DFT results

Within ωB97X-D3(BJ), the gas-phase ligand-exchange reaction RuCl2(CO)3 + Al(CH3)3 → Ru(CH3)Cl(CO)3 + Al(CH3)2Cl is found to have a Ru-Cl distance (reacting bond in the first reactant) of 2.31 Å, a Ru-Cl Mayer bond order (reacting bond in the first reactant) of 0.95, a Hirshfeld charge on the Ru in the first reactant of 0.39 e, a Al-C distance (reacting bond in the second reactant) of 1.96 Å, a Al-C Mayer bond order (reacting bond in the second reactant) of 1.05 and a Hirshfeld charge on the Al in the second reactant of 0.59 e.
A Ga atom (with a share of the trapped electrons; neighbours O at 1.85, 1.89 and 1.91 Å; nearest metal Ga at 2.44 Å; 1.5 Å from the defect) at an O vacancy (charge 0; the missing O was bonded to 2 Ga and 1 Zn; nearest metals Ga at 1.2 Å, Ga at 1.5 Å, Zn at 2.7 Å, Ga at 3.5 Å and Zn at 3.6 Å) in amorphous gallium zinc oxide with an atomic Ga:Zn ratio of 2:1 was studied in r²SCAN ΔSCF (remark: not checked against measurements; a learned potential made the glass; includes a lasting rearrangement of the glass), where its core-level Ga 2p binding-energy shift (relative to its element's mean in the defect-free film) equals -0.27 eV.
Within HSE, an O dangling bond (backed by one Si) with added H near the interface of SiO2 on Si(111) (model 2) (0.7 Å into the amorphous SiO2 from interface 2) (remark: one site in one model; a lower structure may be missing; this method missed its lab check) is found to have a binding energy (positive if bound) relative to a free H atom (charge 0 before and after) of 4.63 eV, a binding energy (positive if bound) relative to a free H atom (Fermi level at the VBM of Si) of 4.63 eV, a binding energy (positive if bound) relative to a free H atom (Fermi level at mid-gap of Si) of 4.32 eV and a binding energy (positive if bound) relative to a free H atom (Fermi level at the CBM of Si) of 3.76 eV.
Within r²SCAN with semicore states, a Ga atom (bonded to 5 O at 1.88 to 2.02 Å) (the higher in coupling of 2 such) in amorphous indium gallium oxide with an atomic In:Ga ratio of 1:2 (non-defective cell, melt-quench realization 5) (remark: such values missed their lab check; a learned potential made the glass) is found to have a quadrupole coupling C_Q of ⁷¹Ga of 17.2 MHz.
Within PBEsol on rescaled r²SCAN geometries, a self-supporting film (orientation (111), thickness 0.49 nm) of ScAl (Pm-3m) (5-layer slab, Al-terminated on both sides) (remark: partly reconstructed from the ideal cut; functionals differ widely on its moments) is found to have a largest atomic magnetic moment of 0.00 μB.
Within LAK on r²SCAN geometries, an O atom (bonded to 3 In at 2.03 to 2.12 Å) in amorphous In2O3 (defect-free, quenched sample 6) (remark: such values missed their lab check; a learned potential made the glass) is found to have a quadrupole coupling C_Q of ¹⁷O of 5.18 MHz.
Within ωB97X-D3(BJ), the encounter complex in the gas-phase protolytic reaction of InCl3 with CH3CH2OH yielding In(CH3CH2O)Cl2 and HCl (singlet spin state) is found to have a H-Cl distance (bond that the reaction forms) of 2.96 Å and a H-Cl Mayer bond order (bond that the reaction forms) of 0.00.
A P atom (in C4H10O3P; bonded to 3 O and C) of reacted BuPO3H2 (split into C4H10O3P (on Hf) and H (on O)) on amorphous HfO2 with 6.7 OH groups/nm² (0.42 nm⁻² coverage) was studied in HSE06 ΔSCF on r²SCAN+rVV10 geometries (remark: its lab check passed, but had no case like this; one small patch, and a learned potential made the glass; other products may be lower), where its core-level P 2p3/2 binding energy (from the vacuum level of the adsorbate-free surface, calibrated to one measured line) equals 137.61 eV.
The etch step (*As)(*Br)GaBr2 → the surface without it + GaBr3(g) (GaBr3 leaving; once the site has reacted with 3 Br2) on bare GaAs(110) (1.35 nm² cell) was studied in r²SCAN+rVV10 (remark: its k-points omit Γ, so the gap may be too wide), where its highest occupied level of the slab (before the step, relative to vacuum) equals -6.20 eV, its lowest unoccupied level of the slab (before the step, relative to vacuum) equals -4.69 eV, its highest occupied level of the slab (after the step, with any gaseous product gone, relative to vacuum) equals -5.72 eV and its lowest unoccupied level of the slab (after the step, with any gaseous product gone, relative to vacuum) equals -4.20 eV.
the aqueous cleavage of the Si-Si bond of SiH-Si at a corner of a ten-atom cage cut from silicon and capped with H, as on a (111) face (a cluster model of silicon) by water (helped by NH3) (3 extra explicit H2O, [etchant] = 1 M, direct route, no adduct) was studied in ωB97M-V/C-PCM//B3LYP-D4 (remark: this method missed its lab check), where its Gibbs energy barrier at 25 °C (largest rise from the reactants or any minimum reached first) equals 90.6 kJ/mol and its log10 of the Eyring rate per bond in s⁻¹ (25 °C, 1 mol/L of etchant) equals -3.1.
Within ωB97M-V//ωB97X-D3(BJ), the gas-phase ligand exchange SiF4 + SiH2Cl2 → SiHF3 + SiHCl2F (remark: not checked against measurements) is found to have an activation enthalpy at 298 K (from separated reactants, singlet path) of 167.7 kJ/mol.
Within r²SCAN with semicore states, an In atom (bonded to 5 O at 2.04 to 2.22 Å) in amorphous indium zinc oxide with an atomic In:Zn ratio of 1:1 (non-defective cell, melt-quench realization 6) (remark: such values missed their lab check, which had only other elements; a learned potential made the glass) is found to have a quadrupole coupling C_Q of ¹¹⁵In of -281 MHz.
Within r²SCAN, N_O-Sc_Hf in HZO (Pc) (polar orthorhombic phase, Hf and Zr in alternate (001) planes, charge +2, at a 3-fold site of O, C1 symmetry, atom: the defect's N, with 2 O, 1 Sc and 1 Hf as neighbours) is found to have a single-atom (Einstein) wavenumber (stiffest axis, with all other atoms held) of 790 cm-1, a single-atom (Einstein) wavenumber (middle axis, with all other atoms held) of 563 cm-1 and a single-atom (Einstein) wavenumber (softest axis, with all other atoms held) of 539 cm-1.
wurtzite Al0.75Sc0.25N doped with Hf (6.25% of cation sites), charge-compensated by cation vacancies (2.08% of cation sites) (film orientation (0001), biaxial strain -2%, one Al32Sc12Hf3N48 SQS, switching path: uniform, via layered hexagonal) was studied in r²SCAN+rVV10 (remark: this method missed its lab check; real films switch at far lower fields), where its intrinsic coercive field from the path's steepest slope (forward) equals 28.0 MV/cm and its intrinsic coercive field from the path's steepest slope (backward) equals 27.6 MV/cm.
Zn-doped polar orthorhombic Hf0.5Zr0.5O2 (Pca2₁) with Zn on 3.12% of cation sites and charge-compensating vacancies on 1.56% of O sites ((001) film, +2% biaxial strain, Zr16Hf15ZnO63 SQS cell, homogeneous polarization switching via Pbcm with O crossing the cation planes) was studied in r²SCAN (remark: the same calculation in r2SCAN+rVV10 missed its lab check; real films switch at far lower fields), where its intrinsic coercive field from the path's steepest slope (forward) equals 15.9 MV/cm and its intrinsic coercive field from the path's steepest slope (backward) equals 15.9 MV/cm.
[Ru(C2H8N2)2(OH)(H2O)]²⁺ in aqueous solution (octahedral, doublet, ligand bound by 4 amine N; ligand, in any protonation state: ethylenediamine) was studied in B3LYP-D4/C-PCM with 12 explicit outer waters, where its mean bond length from Ru to the ligand's amine N equals 2.123 Å, its mean bond length from Ru to hydroxide equals 1.973 Å, its mean bond length from Ru to water equals 2.093 Å, its number of hydrogen bonds donated to the outer waters equals 8 and its number of hydrogen bonds accepted from the outer waters equals 3.